r2SCAN with half a core hole predicts that an O atom (neighbours Zn at 1.92 Å (which has 4 O), Zn at 1.95 Å (4 O), Zn at 1.99 Å (4 O), Zn at 2.03 Å (4 O); 3.13 Å from the defect) at an O vacancy (charge +2; the missing O was bonded to 2 In and 2 Zn; nearest metals In at 2.2 Å, In at 2.4 Å, Zn at 2.7 Å, Zn at 2.9 Å and Zn at 3.1 Å) in amorphous InGaZnO4 (cooled at 270 K/ps) (remark: such values missed their lab check; a learned potential made the glass) has a shift of the onset of the O K-edge absorption (relative to the same atom without the defect) of -0.06 eV and a shift of the centroid of the O K-edge absorption (relative to the same atom without the defect) of 0.00 eV.